The neutral point defect Au_Ge in AuLa2Ge (No. 11) (32-atom cell) was studied in BEEF-vdW, where its density of states within about 0.4 eV of the Fermi level equals 1.031 states/eV per atom. The neutral point defect Vac_Ni in Ni3CaO4 (No. 223) (32-atom cell) was studied in r2SCAN+rVV10, where its density of states within about 0.4 eV of the Fermi level equals 0.184 states/eV per atom, its spin polarisation near the Fermi level equals -26.85 %, its net spin moment of the cell equals 3.684 μB and its largest spin moment on one atom equals 1.110 μB. The neutral point defect Vac_Nb in NbTi3ZrN5 (No. 160) (40-atom cell) was studied in SOGGA, where its density of states within about 0.4 eV of the Fermi level equals 0.382 states/eV per atom. The neutral point defect Vac_La in GaIr3La2 (No. 166) (24-atom cell) was studied in rev-vdW-DF2, where its density of states within about 0.4 eV of the Fermi level equals 0.590 states/eV per atom. Within HSE06, a neutral H interstitial in YbP (Fm-3m) (32-atom cell) is found to have a density of states within about 0.4 eV of the Fermi level of 0.969 states/eV per atom. Measurements on AlMn (τ, P4/mmm) find an ordered moment of 1.94 μB (for Mn). L10 AlMn was studied in mBEEF, where its density of states within about 0.4 eV of the Fermi level equals 0.548 states/eV per atom, its spin polarisation near the Fermi level equals -44.11 % and its largest spin moment on one atom equals 2.823 μB. Within BEEF-vdW, Au2Ag7 (P-31m) (remark: doubtful) is found to have a density of states within about 0.4 eV of the Fermi level of 0.289 states/eV per atom. Within r2SCAN+rVV10, Al3Ni2Mn (No. 123) is found to have a density of states within about 0.4 eV of the Fermi level of 0.441 states/eV per atom, a spin polarisation near the Fermi level of 0.19 % and a largest spin moment on one atom of 3.098 μB. Within HSE06, the point defect C_N (next to 6 Nb) in Nb2Ta3N5 (No. 187) (6.67% C) is found to have a density of states within about 0.4 eV of the Fermi level of 0.161 states/eV per atom. A neutral W-on-Sn antisite (next to 5 S and 1 Se) in WSn3S5Se3 (Cm) (24-atom cell) was studied in PBEsol, where its density of states within about 0.4 eV of the Fermi level equals 0.302 states/eV per atom. Within PBEsol, Ta4SnC2As (P-6m2) is found to have a density of states within about 0.4 eV of the Fermi level of 0.392 states/eV per atom. Within PBEsol, the neutral point defect Vac_Cl in WK2Cl4Br2 (No. 87) (36-atom cell) (remark: doubtful: a missing or small moment may come from starting with too little spin, or none) is found to have a density of states within about 0.4 eV of the Fermi level of 0.783 states/eV per atom. Within LDA, a neutral C interstitial in Cr3N2 (R-3c) (40-atom cell) (remark: doubtful: the average over energy may be far from the value at the Fermi level itself, and can even change the other way) is found to have a density of states within about 0.4 eV of the Fermi level of 0.957 states/eV per atom. Within r2SCAN+SOC, Y5Ag2In (I4/mcm) is found to have a density of states within about 0.4 eV of the Fermi level of 1.106 states/eV per atom. Pd2CuAl3 (P-3m1) was studied in r²SCAN, where its density of states within about 0.4 eV of the Fermi level equals 0.224 states/eV per atom. V substituting for Ti in Ti3Zn3N (Fd-3m) (1 in 12) was studied in WC, where its density of states within about 0.4 eV of the Fermi level equals 0.695 states/eV per atom.